[r2SCAN meta-GGA] monoclinic Ca3P4O13 (#15): elastic constant (C11) = 142 GPa, elastic constant (C12) = 73.8 GPa, elastic constant (C13) = 59.3 GPa, elastic constant (C22) = 78.0 GPa, elastic constant (C23) = 52.8 GPa, elastic constant (C33) = 105 GPa
[r²SCAN+U] monoclinic CoTi2O2(PO4)2 (#14): elastic constant (C11) = 243 GPa, elastic constant (C12) = 72.5 GPa, elastic constant (C13) = 90.5 GPa, elastic constant (C22) = 125 GPa, elastic constant (C23) = 75.6 GPa, elastic constant (C33) = 172 GPa